| crystal | system | theory | remark | result |
|---|---|---|---|---|
| the gas-phase protolysis AlH(CH3)2 + H2 → AlH2(CH3) + CH4 | - | transition-state theory with Eckart tunneling on ωB97M-V//ωB97X-D3(BJ) | this method missed its lab check on rates | log10 of the reaction probability per collision (100 °C, high-pressure limit) -18.8; log10 of the reaction probability per collision (200 °C, high-pressure limit) -15.7; log10 of the reaction probability per collision (300 °C, high-pressure limit) -13.6; log10 of the reaction probability per collision (400 °C, high-pressure limit) -12.1 |
| the gas-phase ligand exchange Nb(N(CH3)2)5 + BH3 → NbH(N(CH3)2)4 + BH2N(CH3)2 | - | transition-state theory with Eckart tunneling on ωB97M-V//ωB97X-D3(BJ) | not checked against measurements; in ωB97M-V at 300 °C it's limited by collisions, so only an upper bound; overstated, as the saddle lies below the reactants | log10 of the reaction probability per collision (100 °C, high-pressure limit) 0.0; log10 of the reaction probability per collision (200 °C, high-pressure limit) 0.0; log10 of the reaction probability per collision (300 °C, high-pressure limit) 0.0; log10 of the reaction probability per collision (400 °C, high-pressure limit) 0.0 |
| vapor-phase conversion of Co(CH2CHCH2)(CO)3 to Co(N(CH3)2)(CO)3 by protonolysis with HN(CH3)2 (byproduct CH3CHCH2) | - | transition-state theory with Eckart tunneling on ωB97M-V//ωB97X-D3(BJ) | this method missed its lab check on rates; needs a change of spin, so may be far slower | log10 of the reaction probability per collision (100 °C, triplet path, high-pressure limit) -20.4; log10 of the reaction probability per collision (200 °C, triplet path, high-pressure limit) -17.0; log10 of the reaction probability per collision (300 °C, triplet path, high-pressure limit) -14.7; log10 of the reaction probability per collision (400 °C, triplet path, high-pressure limit) -13.0 |
| gas-phase proton-transfer reaction GaFI2 + HI → GaI3 + HF | - | transition-state theory with Eckart tunneling on ωB97M-V//ωB97X-D3(BJ) | this method missed its lab check on rates; overstated, as the saddle lies below the reactants | log10 of the reaction probability per collision (100 °C, high-pressure limit) -3.3; log10 of the reaction probability per collision (200 °C, high-pressure limit) -3.5; log10 of the reaction probability per collision (300 °C, high-pressure limit) -3.6; log10 of the reaction probability per collision (400 °C, high-pressure limit) -3.7 |
| bimolecular gas-phase abstraction step Cl + Zn(CH3)2 → Zn(CH2)(CH3) + HCl | - | transition-state theory with Eckart tunneling on ωB97M-V//ωB97X-D3(BJ) | overstated, as the saddle lies below the reactants; the pair may be trapped as a complex | log10 of the reaction probability per collision (100 °C, high-pressure limit) -0.1; log10 of the reaction probability per collision (200 °C, high-pressure limit) -0.2; log10 of the reaction probability per collision (300 °C, high-pressure limit) -0.3; log10 of the reaction probability per collision (400 °C, high-pressure limit) -0.4 |
| gas-phase proton-transfer reaction WCl2F4 + HCl → WCl3F3 + HF | - | transition-state theory with Eckart tunneling on ωB97M-V//ωB97X-D3(BJ) | this method missed its lab check on rates | log10 of the reaction probability per collision (100 °C, high-pressure limit) -18.6; log10 of the reaction probability per collision (200 °C, high-pressure limit) -15.5; log10 of the reaction probability per collision (300 °C, high-pressure limit) -13.5; log10 of the reaction probability per collision (400 °C, high-pressure limit) -12.0 |
| gas-phase proton-transfer reaction Sn(CH3)4 + N2H4 → Sn(NH2NH)(CH3)3 + CH4 | - | transition-state theory with Eckart tunneling on ωB97M-V//ωB97X-D3(BJ) | this method missed its lab check on rates | log10 of the reaction probability per collision (100 °C, high-pressure limit) -27.4; log10 of the reaction probability per collision (200 °C, high-pressure limit) -22.5; log10 of the reaction probability per collision (300 °C, high-pressure limit) -19.3; log10 of the reaction probability per collision (400 °C, high-pressure limit) -17.0 |
| the gas-phase ligand exchange SiHCl(CH3)2 + AlH3 → SiH2ClCH3 + AlH2(CH3) | - | transition-state theory with Eckart tunneling on ωB97M-V//ωB97X-D3(BJ) | not checked against measurements | log10 of the reaction probability per collision (100 °C, high-pressure limit) -16.8; log10 of the reaction probability per collision (200 °C, high-pressure limit) -14.4; log10 of the reaction probability per collision (300 °C, high-pressure limit) -12.7; log10 of the reaction probability per collision (400 °C, high-pressure limit) -11.6 |
| the gas-phase protolysis Ta(N(CH3)2)5 + H2O2 → Ta(N(CH3)2)4(OOH) + HN(CH3)2 | - | transition-state theory with Eckart tunneling on ωB97M-V//ωB97X-D3(BJ) | this method missed its lab check on rates; part of the path wasn't followed, so the barrier may be higher; overstated, as the saddle lies below the reactants | log10 of the reaction probability per collision (100 °C, high-pressure limit) -1.1; log10 of the reaction probability per collision (200 °C, high-pressure limit) -2.1; log10 of the reaction probability per collision (300 °C, high-pressure limit) -2.8; log10 of the reaction probability per collision (400 °C, high-pressure limit) -3.2 |
| exchange reaction WOF4(g) + SiH2I2(g) → WOF3I(g) + SiH2FI(g) | - | transition-state theory with Eckart tunneling on ωB97M-V//ωB97X-D3(BJ) | not checked against measurements | log10 of the reaction probability per collision (100 °C, high-pressure limit) -12.7; log10 of the reaction probability per collision (200 °C, high-pressure limit) -11.2; log10 of the reaction probability per collision (300 °C, high-pressure limit) -10.1; log10 of the reaction probability per collision (400 °C, high-pressure limit) -9.4 |
| the gas-phase oxidative addition Ru(chd)(CO)2 + PH3 → RuH(PH2)(chd)(CO)2 | chd: 1,3-cyclohexadiene | transition-state theory with Eckart tunneling on ωB97M-V//ωB97X-D3(BJ) | this method missed its lab check on rates; overstated, as the saddle lies below the reactants; may be far slower at low pressure; the pair may be trapped as a complex | log10 of the reaction probability per collision (100 °C, high-pressure limit) 0.0; log10 of the reaction probability per collision (200 °C, high-pressure limit) -0.1; log10 of the reaction probability per collision (300 °C, high-pressure limit) -0.4; log10 of the reaction probability per collision (400 °C, high-pressure limit) -0.8 |
| gas-phase ligand exchange Cu(iPr-amd) + SiH2Cl2 → CuCl + SiH2ClN(C(CH3)(NCH(CH3)2))(CH(CH3)2) | iPr-amd: N,N'-diisopropylacetamidinate | transition-state theory with Eckart tunneling on ωB97M-V//ωB97X-D3(BJ) | not checked against measurements; a lower saddle may exist; overstated, as the saddle lies below the reactants; the pair may be trapped as a complex | log10 of the reaction probability per collision (100 °C, high-pressure limit) -1.1; log10 of the reaction probability per collision (200 °C, high-pressure limit) -2.2 |
| the gas-phase protolysis Al(CH3CH(CH3)O)(CH3)2 + CH3SH → Al(CH3CH(CH3)O)(CH3S)(CH3) + CH4 | - | transition-state theory with Eckart tunneling on ωB97M-V//ωB97X-D3(BJ) | this method missed its lab check on rates | log10 of the reaction probability per collision (100 °C, high-pressure limit) -10.4; log10 of the reaction probability per collision (200 °C, high-pressure limit) -9.6; log10 of the reaction probability per collision (300 °C, high-pressure limit) -9.0; log10 of the reaction probability per collision (400 °C, high-pressure limit) -8.5 |
| gas-phase oxidative addition of H2O at Ir(hfac)(CO)2 to form IrH(hfac)(OH)(CO)2 | hfac: hexafluoroacetylacetonate | transition-state theory with Eckart tunneling on ωB97M-V//ωB97X-D3(BJ) | this method missed its lab check on rates; may be far slower at low pressure | log10 of the reaction probability per collision (100 °C, high-pressure limit) -25.8; log10 of the reaction probability per collision (200 °C, high-pressure limit) -21.3; log10 of the reaction probability per collision (300 °C, high-pressure limit) -18.3; log10 of the reaction probability per collision (400 °C, high-pressure limit) -16.2 |
| bimolecular gas-phase insertion step SiF2 + SiBr4 → SiBr3SiBrF2 | - | transition-state theory with Eckart tunneling on ωB97M-V//ωB97X-D3(BJ) | this method missed its lab check on rates; may be far slower at low pressure | log10 of the reaction probability per collision (100 °C, high-pressure limit) -14.6; log10 of the reaction probability per collision (200 °C, high-pressure limit) -12.6; log10 of the reaction probability per collision (300 °C, high-pressure limit) -11.3; log10 of the reaction probability per collision (400 °C, high-pressure limit) -10.3 |
| vapor-phase conversion of PtCl2(CO)2 to Pt(CH3N(CH3)NH)Cl(CO)2 by protonolysis with (CH3)2NNH2 (byproduct HCl) | - | transition-state theory with Eckart tunneling on ωB97M-V//ωB97X-D3(BJ) | this method missed its lab check on rates | log10 of the reaction probability per collision (100 °C, high-pressure limit) -26.6; log10 of the reaction probability per collision (200 °C, high-pressure limit) -22.3; log10 of the reaction probability per collision (300 °C, high-pressure limit) -19.5; log10 of the reaction probability per collision (400 °C, high-pressure limit) -17.6 |
| the gas-phase protolysis NbCp(CO)4 + CH3OH → Nb(CH3O)(CO)4 + CpH | - | transition-state theory with Eckart tunneling on ωB97M-V//ωB97X-D3(BJ) | this method missed its lab check on rates | log10 of the reaction probability per collision (100 °C, high-pressure limit) -23.7; log10 of the reaction probability per collision (200 °C, high-pressure limit) -19.8; log10 of the reaction probability per collision (300 °C, high-pressure limit) -17.3; log10 of the reaction probability per collision (400 °C, high-pressure limit) -15.5 |
| vapor-phase conversion of RuCl4 to Ru(CH3CH(CH3)O)Cl3 by protonolysis with CH3CH(CH3)OH (byproduct HCl) | - | transition-state theory with Eckart tunneling on ωB97M-V//ωB97X-D3(BJ) | this method missed its lab check on rates; a ground state's spin is unsure | log10 of the reaction probability per collision (100 °C, high-pressure limit) -6.2; log10 of the reaction probability per collision (200 °C, high-pressure limit) -6.1; log10 of the reaction probability per collision (300 °C, high-pressure limit) -6.0; log10 of the reaction probability per collision (400 °C, high-pressure limit) -5.9 |
| the gas-phase ligand exchange MoI4 + SiH(CH3)3 → MoHI3 + SiI(CH3)3 | - | transition-state theory with Eckart tunneling on ωB97M-V//ωB97X-D3(BJ) | not checked against measurements | log10 of the reaction probability per collision (100 °C, high-pressure limit) -15.3; log10 of the reaction probability per collision (200 °C, high-pressure limit) -13.2; log10 of the reaction probability per collision (300 °C, high-pressure limit) -11.9; log10 of the reaction probability per collision (400 °C, high-pressure limit) -10.9 |
| exchange reaction TaF5(g) + GeH4(g) → TaHF4(g) + GeH3F(g) | - | transition-state theory with Eckart tunneling on ωB97M-V//ωB97X-D3(BJ) | not checked against measurements | log10 of the reaction probability per collision (100 °C, high-pressure limit) -16.6; log10 of the reaction probability per collision (200 °C, high-pressure limit) -13.8; log10 of the reaction probability per collision (300 °C, high-pressure limit) -11.9; log10 of the reaction probability per collision (400 °C, high-pressure limit) -10.6 |
| gas-phase protolysis WHCp2(OH) + H2O → WCp2(OH)2 + H2 | - | transition-state theory with Eckart tunneling on ωB97M-V//ωB97X-D3(BJ) | this method missed its lab check on rates | log10 of the reaction probability per collision (100 °C, high-pressure limit) -30.0; log10 of the reaction probability per collision (200 °C, high-pressure limit) -24.4; log10 of the reaction probability per collision (300 °C, high-pressure limit) -20.8; log10 of the reaction probability per collision (400 °C, high-pressure limit) -18.3 |
| gas-phase abstraction Cu(P(CH3)3)(acac) + OH → Cu(P(CH2)(CH3)2)(acac) + H2O | acac: acetylacetonate | transition-state theory with Eckart tunneling on ωB97M-V//ωB97X-D3(BJ) | not checked against measurements; in ωB97M-V at 300 °C it's limited by collisions, so only an upper bound; overstated, as the saddle lies below the reactants; the pair may be trapped as a complex | log10 of the reaction probability per collision (100 °C, high-pressure limit) 0.0; log10 of the reaction probability per collision (200 °C, high-pressure limit) 0.0; log10 of the reaction probability per collision (300 °C, high-pressure limit) 0.0; log10 of the reaction probability per collision (400 °C, high-pressure limit) -0.2 |
| gas-phase reaction of Rh(C2H4)2(acac) with H2S to give RhH(C2H4)2(acac)(SH) | acac: acetylacetonate | transition-state theory with Eckart tunneling on ωB97M-V//ωB97X-D3(BJ) | this method missed its lab check on rates; may be far slower at low pressure | log10 of the reaction probability per collision (100 °C, high-pressure limit) -13.3; log10 of the reaction probability per collision (200 °C, high-pressure limit) -11.3; log10 of the reaction probability per collision (300 °C, high-pressure limit) -10.0; log10 of the reaction probability per collision (400 °C, high-pressure limit) -9.0 |
| the gas-phase abstraction Ta(N(CH3)2)5 + H → Ta(CH3NCH2)(N(CH3)2)4 + H2 | - | transition-state theory with Eckart tunneling on ωB97M-V//ωB97X-D3(BJ) | not checked against measurements | log10 of the reaction probability per collision (100 °C, high-pressure limit) -3.5; log10 of the reaction probability per collision (200 °C, high-pressure limit) -3.2; log10 of the reaction probability per collision (300 °C, high-pressure limit) -3.0; log10 of the reaction probability per collision (400 °C, high-pressure limit) -2.8 |
| gas-phase abstraction Rh(MeCp)(chd) + F → Rh(cyclo[CH2CHCHCHCHCH])(MeCp) + HF | chd: 1,3-cyclohexadiene | transition-state theory with Eckart tunneling on ωB97M-V//ωB97X-D3(BJ) | not checked against measurements; in ωB97M-V at 300 °C it's limited by collisions, so only an upper bound; overstated, as the saddle lies below the reactants | log10 of the reaction probability per collision (100 °C, high-pressure limit) 0.0; log10 of the reaction probability per collision (200 °C, high-pressure limit) 0.0; log10 of the reaction probability per collision (300 °C, high-pressure limit) 0.0; log10 of the reaction probability per collision (400 °C, high-pressure limit) 0.0 |
| gas-phase proton-transfer reaction WH(O)Cl3 + H2 → WH2(O)Cl2 + HCl | - | transition-state theory with Eckart tunneling on ωB97M-V//ωB97X-D3(BJ) (ωB97X-V for some structures) | this method missed its lab check on rates | log10 of the reaction probability per collision (100 °C, high-pressure limit) -19.6; log10 of the reaction probability per collision (200 °C, high-pressure limit) -16.2; log10 of the reaction probability per collision (300 °C, high-pressure limit) -14.0; log10 of the reaction probability per collision (400 °C, high-pressure limit) -12.4 |
| the gas-phase protolysis PtH2(MeCp)(CH3) + H2 → PtH3(MeCp) + CH4 | - | transition-state theory with Eckart tunneling on ωB97M-V//ωB97X-D3(BJ) | this method missed its lab check on rates; part of the path wasn't followed, so the barrier may be higher | log10 of the reaction probability per collision (100 °C, high-pressure limit) -29.9; log10 of the reaction probability per collision (200 °C, high-pressure limit) -24.3; log10 of the reaction probability per collision (300 °C, high-pressure limit) -20.6; log10 of the reaction probability per collision (400 °C, high-pressure limit) -17.9 |
| exchange reaction SiHCl3(g) + SiF4(g) → SiCl3F(g) + SiHF3(g) | - | transition-state theory with Eckart tunneling on ωB97M-V//ωB97X-D3(BJ) | not checked against measurements | log10 of the reaction probability per collision (100 °C, high-pressure limit) -31.1; log10 of the reaction probability per collision (200 °C, high-pressure limit) -25.6; log10 of the reaction probability per collision (300 °C, high-pressure limit) -22.0; log10 of the reaction probability per collision (400 °C, high-pressure limit) -19.4 |
| gas-phase abstraction Ti(CH3)2Cp2 + CH3 → Ti(CH2)(CH3)Cp2 + CH4 | - | transition-state theory with Eckart tunneling on ωB97M-V//ωB97X-D3(BJ) | not checked against measurements | log10 of the reaction probability per collision (100 °C, high-pressure limit) -9.2; log10 of the reaction probability per collision (200 °C, high-pressure limit) -8.3; log10 of the reaction probability per collision (300 °C, high-pressure limit) -7.6; log10 of the reaction probability per collision (400 °C, high-pressure limit) -7.1 |
| abstraction reaction Pt(CH3)2(CO)2 + OH → Pt(CH2)(CH3)(CO)2 + H2O in the gas phase | - | transition-state theory with Eckart tunneling on ωB97M-V//ωB97X-D3(BJ) | not checked against measurements; overstated, as the saddle lies below the reactants | log10 of the reaction probability per collision (100 °C, high-pressure limit) -3.1; log10 of the reaction probability per collision (200 °C, high-pressure limit) -3.2; log10 of the reaction probability per collision (300 °C, high-pressure limit) -3.2; log10 of the reaction probability per collision (400 °C, high-pressure limit) -3.2 |
| exchange reaction SiF4(g) + TiCl4(g) → SiClF3(g) + TiCl3F(g) | - | transition-state theory with Eckart tunneling on ωB97M-V//ωB97X-D3(BJ) | not checked against measurements | log10 of the reaction probability per collision (100 °C, high-pressure limit) -17.3; log10 of the reaction probability per collision (200 °C, high-pressure limit) -14.6; log10 of the reaction probability per collision (300 °C, high-pressure limit) -12.8; log10 of the reaction probability per collision (400 °C, high-pressure limit) -11.6 |
| gas-phase proton-transfer reaction GeH4 + (CH3)2NNH2 → GeH3NHN(CH3)2 + H2 | - | transition-state theory with Eckart tunneling on ωB97M-V//ωB97X-D3(BJ) | this method missed its lab check on rates | log10 of the reaction probability per collision (100 °C, high-pressure limit) -32.1; log10 of the reaction probability per collision (200 °C, high-pressure limit) -26.3; log10 of the reaction probability per collision (300 °C, high-pressure limit) -22.5; log10 of the reaction probability per collision (400 °C, high-pressure limit) -19.7 |